## amorphous SiO2 with 4.1 OH/nm², band of the antisymmetric Mo-Cl stretch of Cl bonded to Mo (mixed with the skeletal bend at Mo bonded to four Cl and two O; skeletal bend at Si bonded to four O; 2 modes per cell) at the reacting site before the step O-H* + O-MoCl4* → (O)2MoCl3* + HCl (earlier: MoCl5 binds at O-H and loses Cl as HCl), 1.5 nm² supercell
r²SCAN+rVV10 results
remark: one small patch, and a learned potential made the glass
average length of the stretching bonds: 2.350 Å
longitudinal Cartesian force constant between the bonded atoms: 7.9 eV/Å²

## bare Si(100), with buckled dimers (p(2×2)), band of the symmetric C-H stretch of CH3 bonded to N (the lower in wavenumber of 2 such; 3 modes per cell) at the reacting site after the step Hf(NEtMe)4 → Hf(NEtMe)3* + NEtMe*, 1.2 nm² cell
r²SCAN+rVV10 results
remark: the product may have lower forms
average length of the stretching bonds: 1.101 Å
longitudinal Cartesian force constant between the bonded atoms: 27.6 eV/Å²